DFT results

Al_Hf–V_O pair at the 180° (010) DW in polar o-phase HfO2 (Pca2_1) (Pbca-type wall reversing the tetragonal pattern but keeping polar-layer registry, q = +1 complex involving a 3-coordinate O site, at (0, 0, 0) and (0.25, -0.25, -0.25) in the paraelectric parent cell, one per 53 Å² of wall) was studied in r²SCAN+rVV10 (remark: not checked against measurements; uncorrected for its images' field, which can attract the wall), where its E_bind (defect–wall, positive when attractive) equals -0.004 eV and its absolute energy difference between the two domains equals 0.742 eV.

Y_Hf–V_O pair at the 180° (100) DW in polar o-phase HfO2 (Pca2_1) (with the tetragonal pattern reversed and the polar layers in register, charge +1, defect at (0, 0, 0) and (0.25, -0.25, -0.25) of the non-polar parent's cell, 3-fold O site, one defect per 51 Å² of wall) was studied in HSE06 on r²SCAN+rVV10 geometries (remark: not checked against measurements; the defect changes its form as the wall passes; a layer can be half reversed, so the wall's places are only nominal; the wall slides freely from some places; the wall is held partway through a step, so it depends on the defects' spacing; uncorrected for its images' field, which can attract the wall), where its E_bind (defect–wall, positive when attractive) equals 1.052 eV.

Ta in place of Hf at the 180° domain wall on (010) in polar orthorhombic (Pca21) HfO2 (with the tetragonal pattern reversed and the polar layers in register, which is locally Pbca, charge +1, defect at (0, 0, 0) of the non-polar parent's cell, one defect per 53 Å² of wall) was studied in r²SCAN+rVV10 (remark: not checked against measurements; uncorrected for its images' field, which can attract the wall), where its E_bind (defect–wall, positive when attractive) equals -0.004 eV and its absolute energy difference between the two domains equals 0.000 eV.

substitutional Fe on the Al site at the 180° domain wall lying in the (11-20) plane of wurtzite AlN (armchair inversion domain boundary, charge state 0, one defect per 107 Å² of wall area) was studied in HSE06 on r²SCAN+rVV10 geometries (remark: not checked against measurements), where its E_bind (defect–wall, positive when attractive) equals 0.005 eV and its absolute energy difference between the two domains equals 0.000 eV.

Within HSE06 on r²SCAN+rVV10 geometries, Si substituting for Hf at the 180° domain wall on (010) in ferroelectric orthorhombic (Pca2_1) Hf0.5Zr0.5O2 (Pbca-like wall with tetragonal mode reversed and polar layers in registry, layered cation order along c, q = 0, defect at (0, 0, 0) in the nonpolar parent cell, one defect per 53 Å² of wall) (remark: not checked against measurements) is found to have an E_bind (defect–wall, positive when attractive) of 0.013 eV and an absolute energy difference between the two domains of 0.001 eV.

a vacancy of oxygen at the 180-degree domain wall on (010) in polar orthorhombic (Pca21) HfO2 (with the tetragonal pattern kept and the polar layers in register, at -1% biaxial strain across the polar axis, charge +2, defect at (0.25, 0.25, 0.25) of the non-polar parent's cell, 4-fold O site, one defect per 53 Å² of wall) was studied in r²SCAN+rVV10 (remark: not checked against measurements; the wall slides freely from some places; the wall is held partway through a step, so it depends on the defects' spacing; uncorrected for its images' field, which can attract the wall), where its E_bind (defect–wall, positive when attractive) equals 0.891 eV.

Within r²SCAN+rVV10, a vacancy of oxygen at the 180-degree domain wall on (100) in polar orthorhombic (Pca21) ZrO2 (with the tetragonal pattern reversed and the polar layers in register, charge +2, defect at (0.25, 0.25, 0.25) of the non-polar parent's cell, 4-fold O site, one defect per 51 Å² of wall) (remark: not checked against measurements; the wall slides freely from some places; uncorrected for its images' field, which can attract the wall) is found to have an E_bind (defect–wall, positive when attractive) of 0.313 eV.

the Ag_Li defect at the (11-20) 180° domain wall in R3c LiNbO3 (Y wall, defect charge 0, fractional position (0.25, 0.25, 0.25) in the non-polar parent's rhombohedral cell, areal density one defect per 82 Å²) was studied in r²SCAN+rVV10 (remark: not checked against measurements), where its E_bind (defect–wall, positive when attractive) equals 0.116 eV and its absolute energy difference between the two domains equals 0.000 eV.

Within PBEsol on r²SCAN+rVV10 geometries, H⁺ bonded to N at the 180° (10-10) domain wall in wurtzite GaN (IDB* boundary (zigzag), defect carrying charge +1, sheet density of one defect per 99 Å²) (remark: not checked against measurements; uncorrected for its images' field, which can attract the wall) is found to have an E_bind (defect–wall, positive when attractive) of 0.546 eV and an absolute energy difference between the two domains of 0.000 eV.

wurtzite AlN with a nitrogen vacancy at a 180° domain wall on the (11-20) plane (armchair inversion domain boundary, charge state +3, one defect per 107 Å² of wall area) was studied in LDA on r²SCAN+rVV10 geometries (remark: not checked against measurements; uncorrected for its images' field, which can attract the wall), where its E_bind (defect–wall, positive when attractive) equals 0.326 eV and its absolute energy difference between the two domains equals 0.000 eV.

Zr substituting for Hf at the 180° domain wall on (010) in ferroelectric orthorhombic (Pca2_1) HfO2 (with the tetragonal pattern kept and the polar layers in register, at +1% biaxial strain across the polar axis, charge 0, defect at (0, 0, 0) of the non-polar parent's cell, one defect per 53 Å² of wall) was studied in PBEsol on r²SCAN+rVV10 geometries (remark: not checked against measurements), where its E_bind (defect–wall, positive when attractive) equals 0.021 eV and its absolute energy difference between the two domains equals 0.000 eV.

a vacancy of Ba paired with a vacancy of O at the 180° domain wall on (100) in tetragonal BaTiO3 (with a and b clamped to SrTiO3, charge 0, defect at (0, 0, 0) and (-0.5, -0.5, 0) of the non-polar parent's cell, one defect per 65 Å² of wall) was studied in r²SCAN+rVV10 (remark: not checked against measurements; the defect partly reverses its neighbours), where its E_bind (defect–wall, positive when attractive) equals 0.051 eV and its absolute energy difference between the two domains equals 0.000 eV.